Computed values

When Co_Fe in YFe2Ge2 (I4/mmm, no. 139) (1 out of 10) is calculated with PBEsol, the density of states N(E) averaged over approximately E_F ± 0.4 eV is 0.907 states/eV per atom, the degree of spin polarisation around E_F is -26.18 %, the total magnetic moment per cell is 3.719 μ_B and the largest atomic spin magnetic moment is 1.119 μ_B.

We ran r²SCAN+SOC on the (110) surface of LaYGa2 (P4/mmm, no. 123) (d_slab = 10.2 Å) and found that its density of states N(E) averaged over approximately E_F ± 0.2 eV is 0.672 states/eV per atom.

When the (11-20) surface of PdAgSn2 (P-3m1, no. 164) (d_slab = 10.4 Å) is calculated with mBEEF, the work function is 4.55 eV.

When the (100) surface of BaMnIrAs2 (I-4m2) (5.9 Å film) is calculated with HSE06 (remark: not the ground state), the magnetization M is 0.81 μB/atom.

We ran PBEsol on HfTiAuCu (P4mm, no. 99) and found that its density of states N(E) averaged over approximately E_F ± 0.2 eV is 0.547 states/eV per atom and its average v_F is 4.148 10⁵ m/s.

When Si_i^{×} in Zr3TiWSi3 (P-6c2, no. 188) (calculated in a cell of 32 atoms) is calculated with r2SCAN, the density of states N(E) averaged over approximately E_F ± 0.4 eV is 0.477 states/eV per atom.

We ran r²SCAN-L on V_Au^{×} in AuCu3 (P6_3/mmc, no. 194) (24-atom simulation cell, Au-rich chemical potentials) (remark: doubtful: it includes the strain energy of another functional's geometry) and found that its formation energy E_f is 1.16 eV.

When a neutral V-on-Mo antisite in V3Mo2 (R-3m) (35-atom cell, Mo-rich) is calculated with r²SCAN+SOC (remark: doubtful: it includes the strain energy of another functional's geometry), the formation energy E_f is 0.52 eV.

We ran LDA on Sn_Nb in C15 NbCr2 (1 out of 8) (remark: doubtful: it includes the strain energy of another functional's geometry) and found that its substitutional energy is 0.04 eV.

We ran r2SCAN on ZnP2 (zinc diphosphide) (Pna2_1, no. 33) and found that its median of the optical transition energies is 4.828 eV.

When the (110) surface of ScAgZn2 (F-43m) (4.5 Å film) is calculated with r2SCAN (remark: doubtful), the density of states N(E) averaged over approximately E_F ± 0.2 eV is 0.503 states/eV per atom.

We ran rVV10 on a (10-10) surface slab of La3Pt2NiSn3 (with a thickness of about 13 Å, orientation given in the ordered crystal's own axes) and found that its work function is 3.17 eV.